Calculated properties

Within r²SCAN, BaSc2O4 (space group C2/c) is found to have a bulk modulus B of 129 GPa.

Within r²SCAN, Zr₂Zn₃ (space group P4/mbm) is found to have a bulk modulus B of 113 GPa.